Calculated properties

* Ba₃Au₂P₄ (C2/m, no. 12): r2SCAN+rVV10 Ba 5d contribution to N(EF) in states per eV per Ba atom 0.62, Au 5d contribution to N(EF) in states per eV per Au atom 0.055, P 3p contribution to N(EF) in states per eV per P atom 0.17
* TiWB (Fmmm): r2SCAN meta-GGA Ti 3d contribution to N(EF) in states per eV per Ti atom 0.94, W 5d contribution to N(EF) in states per eV per W atom 0.63, B 2p contribution to N(EF) in states per eV per B atom 0.090
* La₃Ir₂Ga₉ (Immm, no. 71): r2SCAN meta-GGA La 5d contribution to N(EF) in states per eV per La atom 0.67, La 4f contribution to N(EF) in states per eV per La atom 0.070, Ir 5d contribution to N(EF) in states per eV per Ir atom 0.59, Ga 4s contribution to N(EF) in states per eV per Ga atom 0.029, Ga 4p contribution to N(EF) in states per eV per Ga atom 0.22
* Ti₄PdZn₃ (Pmma, no. 51): r2SCAN meta-GGA Ti 3d contribution to N(EF) in states per eV per Ti atom 0.98, Pd 4d contribution to N(EF) in states per eV per Pd atom 0.28, Zn 3d contribution to N(EF) in states per eV per Zn atom 0.017